carbon bisulfide (Cmce), at 2 GPa
functional: r²SCAN-L
median of the energy distribution of optical transitions: 4.078 eV

Zn2WHf5 (I4/mmm)
functional: PET-OMAD-S (machine-learned potential)
remark: doubtful: the cell is unstable against strain in DFT
C11: 177.9 GPa
C12: 75.07 GPa
C13: 108.7 GPa
C33: 113.3 GPa
C44: 72.40 GPa

Al5Cu6Ta (Cmmm), +2.4% biaxial strain in the (001) plane
functional: vdW-DF-cx
mean density of states in a window of roughly ±0.4 eV centred on EF: 0.402 states/eV per atom

Mg3Zr2Hf (I4/mmm)
functional: PET-OMAD-S (machine-learned potential)
lowest q = 0 optical phonon frequency ν_opt (minus sign if imaginary): 62.28 cm⁻¹

C2N2O6Se2 (C2/c)
functional: MACE-MPA-0+D3(BJ) (machine-learned potential)
remark: doubtful: it relaxed to a cell whose proportions differ from the given one's by over 8%
formation energy: -0.31 eV atom⁻¹

ordered Hg2Se0.5S0.5 (R-3m)
functional: GGA-PBEsol
mean density of states in a window of roughly ±0.4 eV centred on EF: 0.331 states/eV per atom

alpha-GeTe (R3m), +3% shear strain between [1-100] and [11-20]
functional: r2SCAN meta-GGA
ΔE vs. the undeformed cell: 2.893 meV/atom
tangential stress: 1.104 GPa

ordered CdGe0.5Si0.5N2 (I-4)
functional: GGA-PBEsol
cell volume per atom: 12.4 Å³/atom

Zr3SnN (Cmcm)
functional: r2SCAN meta-GGA
mean density of states in a window of roughly ±0.2 eV centred on EF: 0.437 states/eV per atom
Voigt–Reuss–Hill shear modulus: 71.70 GPa
aggregate Young's modulus Y (VRH): 184.5 GPa
polycrystalline Poisson's ratio ν (Hill average): 0.287
polycrystalline longitudinal elastic wave velocity vl: 5.712 km s⁻¹
aggregate shear-wave velocity VS: 3.124 km s⁻¹

C9H7As3 (P-1), at 4 GPa
functional: r²SCAN+D3(BJ)
cell volume per atom: 10.7 Å³/atom

Al2Rh3Fe (P4/mmm), -1.6% biaxial strain in the (001) plane
functional: GGA-PBEsol
mean density of states in a window of roughly ±0.2 eV centred on EF: 0.490 states/eV per atom
spin polarization near the Fermi level: -60.73 %
largest local magnetic moment (spin contribution): 3.085 Bohr magnetons
MAE (positive for easy axis): 0.011 meV/atom
MAE per unit volume (positive for easy-axis anisotropy): 0.137 MJ/m³
orbital magnetic moment of the most magnetic element: 0.050 Bohr magnetons

Mg2Co3Ti2 (R3m)
functional: GGA-PBEsol
formation energy: 0.14 eV atom⁻¹

Ca2HfFeO6 (Fm-3m), on the lattice of Ba2HfFeO6
functional: GGA-PBEsol
mean density of states in a window of roughly ±0.2 eV centred on EF: 0.393 states/eV per atom
spin polarization near the Fermi level: -99.95 %
largest local magnetic moment (spin contribution): 1.691 Bohr magnetons

Lu3SiN (Cmcm), on the lattice of Y3SiN
functional: r2SCAN meta-GGA
theoretical bandgap energy: 0.00 eV

WVZr (Imma), +2.4% uniaxial strain along [001]
functional: r2SCAN meta-GGA
cell volume per atom: 17.6 Å³/atom

hexagonal close-packed elemental lithium
functional: HSE12s
bulk modulus K: 13 GPa
experiment: Li (Im-3m): bulk modulus 11.6 GPa (isothermal)